formula, system, method, remark, result
gaseous Cu(O2CH), name: (formato)copper, r2SCAN-D4//ωB97X-D3(BJ), not checked against measurements; the double hybrid and the other functionals disagree, vertical IP 8.90 eV; adiabatic IP 8.56 eV
gaseous Si(SH)3, name: tris(sulfanyl)silicon, PBE0-D3(BJ)//ωB97X-D3(BJ), not checked against measurements, vertical IP 7.77 eV; adiabatic IP 6.76 eV; vertical electron affinity (VEA) 1.32 eV; EA_adiab 2.15 eV; vertical detachment energy of the anion 2.98 eV